Computed values

Calculations on monoclinic Fe6PtPd (space group C2/m) (ordered variant in C2/m) with PBEsol (remark: doubtful: the cells may differ in a second way, such as a distortion that only some of them made, so their differences needn't come from the stated change) yield a relative energy E_rel (reference: P4/mmm ordering) of -0.530 meV per atom.
With DD-RSH-CAM, we obtain for monoclinic Cl (space group C2/m) a computed direct band gap of 5.101 eV.
With PET-OMat-S (machine-learned potential), we obtain for trigonal ZrMoSiC3 (space group P3m1) (remark: without LO-TO splitting) a highest Γ-point phonon frequency of 770 1/cm.
With HSE06, we obtain for orthorhombic BaCaHgAs2 (space group Cmc21) a computed E_g of 0.81 eV.
With HSE06, we obtain for rhombohedral CaHfN2 (space group R-3m) (ordered variant in P2/m) a computed E_g of 1.49 eV.
Calculations on trigonal Cd7BeS6Se2 (space group P3m1) (-1% (11-20) biaxial strain) with MACE-MPA-0 (machine-learned potential) yield an atomic volume of 25.4 Å3/atom.
With PBEsol, we obtain for orthorhombic Fe2PtPd (space group Pmmm) a magnetic moment of 1.62 μ_B/atom.
With rVV10, we obtain for orthorhombic C2Cl4N3P (space group Cmcm) (under biaxial strain of +1% in the (001) plane, other dimensions fixed) a hole effective mass (harmonic mean over directions) of 1.818 m_0, an E_strain of 0.475 meV per atom and an average in-plane normal stress (+ tensile, − compressive) of 0.390 GPa.
With SevenNet-0 (machine-learned potential), we obtain for rhombohedral GdCuF6 (space group R-3m) a lowest zone-centre optic mode frequency (negative when imaginary) of -55.16 1/cm.
With LDA, we obtain for rhombohedral Sc4MnPd2Zn (space group R-3m) a density of states within about 0.2 eV of the Fermi energy of 0.751 states/eV per atom.
With PBEsol, we obtain for CoNi5Cu4 (space group P4/mmm) (-2.4% uniaxial strain along [100]) (remark: doubtful) a spin polarisation near the Fermi level of -32.72 %.
Calculations on RhPtAg2Al4 (space group P4mm) with HSE06 yield a density of states within about 0.2 eV of the Fermi energy of 0.292 states/eV per atom.
With PBEsol+SOC, we obtain for monoclinic CrTa4NbC6 (space group P2/m) a computed E_g of 0.00 eV.
With PET-OMat-S (machine-learned potential), we obtain for tetragonal In2AlSe4 (space group I-4) (under biaxial strain of +1.5% in the (001) plane, other dimensions fixed) an E_strain of 2.405 meV per atom and an average in-plane normal stress (+ tensile, − compressive) of 0.802 GPa.
With r²SCAN, we obtain for tetragonal Li5PS (space group P4/mmm) an atomic volume of 14.0 Å3/atom.
With PBEsol, we obtain for Sc6Zn6SnPb2 (space group C2/m) (at 6 GPa) an atomic volume of 17.8 Å3/atom.
Calculations on trigonal FeCu3C6N6 (space group P-31m) with mBEEF (remark: doubtful: it includes the strain energy of another functional's geometry) yield a ΔH_f of 0.26 eV atom⁻¹.
With LDA, we obtain for tetragonal RuPtAl2 (space group P4/mmm) an atomic volume of 13.3 Å3/atom.
With HSE06, we obtain for GdAgAl4Ge2 (space group R-3m) a density of states within about 0.2 eV of the Fermi energy of 0.172 states/eV per atom, a spin polarisation near the Fermi level of 7.59 % and a max. atomic spin moment m_s of 7.130 μ_B.
With HSE06+BSE, we obtain for TaVP2O10 (space group P4mm) (at 4 GPa) an electron–hole binding energy of the lowest direct excitonic state of 0.994 eV and a lowest bright exciton energy of 2.616 eV.
Calculations on tetragonal MgPt2Al (space group P4/mmm) (+1% strain applied along the [001] axis) with LAK yield an atomic volume of 15.3 Å3/atom.
With r²SCAN, we obtain for NaMnSi2O6 (space group C2/c) (no spin) an energy referenced to the solution from a ferromagnetic initial guess of 2493 meV per Mn atom.
With LDA, we obtain for tetragonal MgRuCo2C (space group P4/mmm) (-1.5% (001) biaxial strain) an atomic volume of 10.7 Å3/atom.
Calculations on tetragonal ordered Sr0.75Ca0.25S (space group P4/mmm) with PBEsol yield a bulk modulus B_0 of 55 GPa.
Calculations on monoclinic Ba2SrWO6 (space group C2/m) with r2SCAN0 yield a computed E_g of 5.35 eV.
With HSE06, we obtain for orthorhombic AlB5N3Sb3 (space group Amm2) (cell parameters taken from AlB5N3As3) a computed E_g of 0.00 eV.
With HSEsol, we obtain for Pt3Se2 (space group R32) an atomic volume of 18.1 Å3/atom.
Calculations on D022 NbPd3 (-3% (110) biaxial strain) with r²SCAN yield a computed E_g of 0.00 eV.
With PBEsol, we obtain for tetragonal CoPd3 (space group P4/nmm) an atomic volume of 13.6 Å3/atom.
Calculations on CdSc2SiO6 (space group R3) with r²SCAN yield a computed E_g of 4.14 eV.
With optB88-vdW, we obtain for orthorhombic ordered SnS0.75Te0.25 (space group Amm2) (under biaxial strain of +1.6% in the (100) plane, other dimensions fixed) a computed E_g of 0.00 eV.
With PBEsol, we obtain for ZnNbVO6 (space group Cm) a lowest zone-centre optic mode frequency (negative when imaginary) of -27.48 1/cm, an average high-frequency dielectric constant of 5.590 and a directionally averaged long-wavelength refractive index of 2.364.